DFT results

Formula  Symmetry  Case  Method  Total magnetization of the cell [Bohr magnetons]  Largest local spin magnetic moment μ_spin [Bohr magnetons]
Mn3AlTe6  P1  Sb substituting for Te (next to 5 Mn), 1 in 18  HSE03  35.17  4.247